{"compound": "bare a-Al₂O₃", "system": "surface Al atom (bonded to 3 O; 0.5 Å below the surface's top heavy atom)", "method": "PBEsol ΔSCF on r2SCAN+rVV10 geometries", "remark": "one small patch, and a learned potential made the glass", "Al 2p3/2 binding energy shift relative to the substrate peak [eV]": 0.05}
{"compound": "clean NiAl(110) surface", "system": "surface Al atom (bonded to 6 Ni and 2 Al, and to N of the adsorbate; 0.2 Å above the adsorbate-free surface's top heavy atom) beside intact adsorbed N2H4, coverage 1.08 per nm²", "method": "PBEsol ΔSCF on r2SCAN+rVV10 geometries", "remark": "its lab check passed, but had no case like this", "Al 2p3/2 binding energy shift relative to the substrate peak [eV]": 0.24}
{"compound": "α-cristobalite SiO₂(101) with 4.9 Q³ silanols/nm²", "system": "Al atom (bonded to 3 Cl, and to O of the surface) of intact adsorbed AlCl3, coverage 0.61 per nm²", "method": "HSE06 ΔSCF on r2SCAN+rVV10 geometries", "remark": "not checked against measurements", "Al 2p3/2 binding energy shift relative to Al bonded to 3 Cl in gas-phase AlCl₃ [eV]": -1.61}
{"compound": "clean (100) surface of germanium with p(2×2) ordering of buckled dimers", "system": "Al atom (in C2H6Al; bonded to 2 C, and to Ge of the surface) of reacted AlMe3 (split into C2H6Al (on Ge) and CH3 (on Ge)), coverage 0.78 per nm²", "method": "PBEsol ΔSCF on r2SCAN+rVV10 geometries", "remark": "not checked against measurements; other products may be lower", "Al 2p3/2 BE shift from Al bound to 3 C in gas-phase TMA [eV]": -1.48}